Calculations on LaTaIr2Al (I-4m2) with r²SCAN yield a states at the Fermi level per eV per atom of its element (La 5d) of 1.20, a states at the Fermi level per eV per atom of its element (La 4f) of 0.15, a states at the Fermi level per eV per atom of its element (Ta 5d) of 1.57, a states at the Fermi level per eV per atom of its element (Ir 5d) of 0.66 and a states at the Fermi level per eV per atom of its element (Al 3p) of 0.84.

Calculations on SrNiCu (P-6m2) with r²SCAN (remark: metallic, and in good metals electrons carry most of the heat) yield a bulk over shear modulus of 2.11, a longitudinal sound speed of 4.23 km/s, a transverse sound speed of 2.28 km/s, a mean sound speed of 2.54 km/s, a Debye temperature of 275 K and a minimum lattice thermal conductivity of 0.65 W/(m K).

Calculations on SrRh6Sn3As (P-6m2) with r²SCAN yield a bulk modulus of 155 GPa.

With r2SCAN+rVV10 shifted to the HSE06 gap, we obtain for K2TlPaS4 (P2/m) a refractive index at 589 nm (nearly perpendicular to the bc plane) of 2.24, a refractive index at 589 nm (along b) of 2.47 and a refractive index at 589 nm (at 10° from c) of 2.66.